Calculated properties

aqueous [GaI2(H2O)4]⁺, octahedral, singlet / B3LYP-D4/C-PCM with no outer waters / Ga-I distance: 2.657 Å / shortest gallium–water bond length: 2.093 Å / longest Ga–OH2 bond length: 2.104 Å